Simulation summary

We ran r²SCAN on hcp-Ru STGB (11-24)[1-100] with Zn solute (most stable site, one solute atom per 0.65 nm²) and found that its smallest Zn-Ru spacing around the Zn solute is 2.74 Å, its Zn solute charge from Bader analysis is 0.30 e and its Zn solute Voronoi volume is 15.9 Å^3.